Calculations on CaTiOsO6 [C2] with r²SCAN yield a Weiss temperature θ$_{W}$ of 44 K. With r2SCAN+rVV10, we obtain for Li$_{3}$GdAt$_{6}$ [C2] a Weiss temperature θ$_{W}$ of -0.91 K. With r²SCAN, we obtain for cubic NiSe$_{2}$ a Weiss temperature θ$_{W}$ of -509 K. With r²SCAN, we obtain for MnGa$_{2}$S$_{4}$ [I$\bar{4}$2m] a Weiss temperature θ$_{W}$ of -53 K. When MnGa2S4 (alpha, monoclinic, C2/c) is measured, the Curie-Weiss temperature is -50 K.